- Cr3Si-type PtMo₃, (210) surface plane: r2SCAN+rVV10 surface formation energy 3.3 J m-2
- RuTa₁₁Si₂₄ (C2), (111̄) surface plane: DFT (PBEsol) surface formation energy 2.2 J m-2